crystal  symmetry  theory  cell volume per atom [Å^3/atom]
TaGe  I4̄m2  GGA-PBE  18
ordered Mg₀.₅Zn₀.₅O  P3m1  r²SCAN  12